Simulation summary

crystal	system	theory	remark	result
amorphous In-Ga-Zn-O (In:Ga:Zn = 3:2:1)	Ga atom (bonded to 4 O; 3.38 Å from the defect) at interstitial H (charge +1; as a hydroxyl; nearest metals In at 2.5 Å, In at 2.7 Å, In at 2.7 Å, In at 2.9 Å and Ga at 2.9 Å)	HSE06 on r²SCAN geometries	such values missed their lab check; a learned potential made the glass; the sign means little, as η is near 1	⁷¹Ga quadrupole coupling C_Q (eQV_zz/h) 12.2 MHz
amorphous In-Ga-O with In:Ga = 1:1	Ga atom (bonded to 6 O; 2.48 Å from the defect) at interstitial H (charge -1; as a hydroxyl; nearest metals In at 2.4 Å, Ga at 2.5 Å, In at 2.5 Å, In at 2.7 Å and Ga at 3.0 Å)	LAK on r²SCAN geometries	such values missed their lab check; a learned potential made the glass; metals trap two of the electrons, and in HSE06 such forms are almost never as stable as charge +1; includes a lasting rearrangement of the glass	⁷¹Ga quadrupole coupling C_Q (eQV_zz/h) 6.4 MHz
low-density a-InGaZnO4 model with ρ = 5.24 g·cm⁻³	Ga atom (bonded to 5 O; 2.58 Å from the defect) at interstitial H (charge +1; as a hydroxyl; nearest metals Ga at 2.5 Å, Ga at 2.6 Å, Zn at 2.6 Å, In at 2.7 Å and Ga at 2.9 Å)	LAK on r²SCAN geometries	such values missed their lab check; a learned potential made the glass; the sign means little, as η is near 1	⁷¹Ga quadrupole coupling C_Q (eQV_zz/h) -11.0 MHz
Ga2O3 with an amorphous structure	Ga atom (bonded to 4 O; 2.88 Å from the defect) at interstitial H (charge -1; as H on metal; nearest metals Ga at 1.6 Å, Ga at 1.9 Å, Ga at 2.8 Å, Ga at 2.9 Å and Ga at 2.9 Å)	r2SCAN	such values missed their lab check; a learned potential made the glass; usually not the lowest form at this charge	⁷¹Ga quadrupole coupling C_Q (eQV_zz/h) 13.6 MHz; EFG tensor asymmetry 0.14
amorphous In-Ga-Zn-O (In:Ga:Zn = 1:3:2)	Ga atom (bonded to 4 O; 2.22 Å from the defect) at interstitial H (charge -1; as H on metal; nearest metals Zn at 1.6 Å, Ga at 2.2 Å, Zn at 2.7 Å, Ga at 2.9 Å and In at 3.0 Å)	HSE06 on r²SCAN geometries	such values missed their lab check; a learned potential made the glass; usually not the lowest form at this charge	⁷¹Ga quadrupole coupling C_Q (eQV_zz/h) -15.7 MHz
amorphous In-Ga-Zn-O (In:Ga:Zn = 1:1:2)	Ga atom (bonded to 4 O; 3.61 Å from the defect) at an O vacancy holding two H (charge 0; as two H on metals; the missing O was bonded to 1 In and 3 Zn; nearest metals Zn at 1.8 Å, In at 2.1 Å, Zn at 2.1 Å, Zn at 2.6 Å and Zn at 3.5 Å)	r2SCAN	such values missed their lab check; a learned potential made the glass	⁷¹Ga quadrupole coupling C_Q (eQV_zz/h) -15.0 MHz; EFG tensor asymmetry 0.54
amorphous In-Ga-Zn-O (In:Ga:Zn = 2:1:1)	Ga atom (bonded to 4 O; 3.75 Å from the defect) at an O vacancy holding two H (charge 0; as two H on metals; the missing O was bonded to 2 In and 2 Zn; nearest metals Zn at 2.0 Å, In at 2.1 Å, In at 2.2 Å, Zn at 2.5 Å and Zn at 3.4 Å)	r2SCAN	such values missed their lab check; a learned potential made the glass	⁷¹Ga quadrupole coupling C_Q (eQV_zz/h) -19.4 MHz; EFG tensor asymmetry 0.88
amorphous In-Ga-O with In:Ga = 3:1	Ga atom (bonded to 4 O; 3.16 Å from the defect) at an O vacancy holding two H (charge 0; as two H on metals; the missing O was bonded to 2 In and 2 Ga; nearest metals Ga at 2.1 Å, In at 2.1 Å, Ga at 2.2 Å, In at 2.5 Å and Ga at 3.3 Å)	LAK on r²SCAN geometries	such values missed their lab check; a learned potential made the glass; the sign means little, as η is near 1	⁷¹Ga quadrupole coupling C_Q (eQV_zz/h) -12.4 MHz
amorphous In-Ga-Zn-O (In:Ga:Zn = 2:2:1)	Ga atom (bonded to 4 O; 2.84 Å from the defect) at interstitial H (charge -1; as H on metal; nearest metals Ga at 1.8 Å, In at 1.9 Å, Ga at 2.8 Å, In at 3.1 Å and In at 3.3 Å)	LAK on r²SCAN geometries	such values missed their lab check; a learned potential made the glass; usually not the lowest form at this charge	⁷¹Ga quadrupole coupling C_Q (eQV_zz/h) -18.9 MHz
amorphous In-Ga-O with In:Ga = 1:5	Ga atom (bonded to 4 O at 1.79 to 1.95 Å), pristine structure from quench run 1	HSE06 on r²SCAN geometries	such values missed their lab check; a learned potential made the glass	⁷¹Ga quadrupole coupling C_Q (eQV_zz/h) 27.9 MHz
amorphous Ga-Zn-O with Ga:Zn = 2:1	Ga atom (bonded to 4 O; to 5 O without the defect; 3.13 Å from the defect) at an O vacancy (charge +2; the missing O was bonded to 2 Ga and 1 Zn; nearest metals Zn at 2.6 Å, Ga at 2.9 Å, Ga at 3.0 Å, Ga at 3.1 Å and Ga at 3.2 Å)	LAK on r²SCAN geometries	such values missed their lab check; a learned potential made the glass	⁷¹Ga quadrupole coupling C_Q (eQV_zz/h) -21.5 MHz
amorphous In-Ga-Zn-O (In:Ga:Zn = 1:2:1)	Ga atom (bonded to 4 O; 3.94 Å from the defect) at interstitial H (charge -1; as H on metal; nearest metals Zn at 1.7 Å, In at 2.0 Å, In at 2.6 Å, Zn at 3.0 Å and Ga at 3.1 Å)	HSE06 on r²SCAN geometries	such values missed their lab check; a learned potential made the glass; usually not the lowest form at this charge	⁷¹Ga quadrupole coupling C_Q (eQV_zz/h) -11.9 MHz
amorphous In-Ga-Zn oxide (In:Ga:Zn = 1:1:4)	Ga atom (bonded to 4 O at 1.83 to 1.87 Å), defect-free, quenched sample 2	r²SCAN with semicore states	such values missed their lab check; a learned potential made the glass	⁷¹Ga quadrupole coupling C_Q (eQV_zz/h) 15.8 MHz
amorphous In-Ga-Zn-O (In:Ga:Zn = 10:1:1)	Ga atom (bonded to 4 O; 3.82 Å from the defect) at an O vacancy holding two H (charge 0; as two H on metals; the missing O was bonded to 2 In, 1 Ga and 1 Zn; nearest metals Ga at 2.2 Å, Zn at 2.2 Å, In at 2.2 Å, In at 2.3 Å and In at 3.6 Å)	r2SCAN	such values missed their lab check; a learned potential made the glass; the sign means little, as η is near 1	⁷¹Ga quadrupole coupling C_Q (eQV_zz/h) 15.9 MHz; EFG tensor asymmetry 0.91
amorphous Ga-Zn oxide (Ga:Zn = 1:2)	Ga atom (bonded to 4 O; 3.80 Å from the defect) at interstitial H (charge -1; as a hydroxyl; nearest metals Ga at 2.3 Å, Zn at 2.3 Å, Zn at 2.4 Å, Zn at 2.6 Å and Zn at 2.7 Å)	LAK on r²SCAN geometries	such values missed their lab check; a learned potential made the glass; metals trap two of the electrons, and in HSE06 such forms are almost never as stable as charge +1; includes a lasting rearrangement of the glass	⁷¹Ga quadrupole coupling C_Q (eQV_zz/h) 26.3 MHz
amorphous In-Ga-O with In:Ga = 1:2	Ga atom (bonded to 5 O; 3.72 Å from the defect) at an O vacancy holding one H (charge -1; as H on metal; the missing O was bonded to 2 In and 1 Ga; nearest metals Ga at 1.5 Å, In at 2.0 Å, In at 2.4 Å, Ga at 3.0 Å and Ga at 3.4 Å)	LAK on r²SCAN geometries	such values missed their lab check; a learned potential made the glass; metals trap two of the electrons, and in HSE06 such forms are almost never as stable as charge +1	⁷¹Ga quadrupole coupling C_Q (eQV_zz/h) 21.4 MHz
amorphous In-Ga-Zn-O (In:Ga:Zn = 2:3:1)	Ga atom (bonded to 4 O; 2.52 Å from the defect) at an O vacancy (charge +2; the missing O was bonded to 1 In and 2 Ga; nearest metals In at 2.1 Å, Ga at 2.3 Å, Ga at 2.5 Å, Ga at 2.6 Å and Ga at 3.5 Å)	HSE06 on r²SCAN geometries	such values missed their lab check; a learned potential made the glass	⁷¹Ga quadrupole coupling C_Q (eQV_zz/h) 26.9 MHz
amorphous In-Ga-Zn-O (In:Ga:Zn = 3:1:1)	Ga atom (bonded to 5 O; 3.71 Å from the defect) at an O vacancy (charge +2; the missing O was bonded to 3 In; nearest metals In at 2.2 Å, In at 2.2 Å, In at 2.7 Å, In at 3.4 Å and In at 3.6 Å)	HSE06 on r²SCAN geometries	such values missed their lab check; a learned potential made the glass; includes a lasting rearrangement of the glass	⁷¹Ga quadrupole coupling C_Q (eQV_zz/h) -18.1 MHz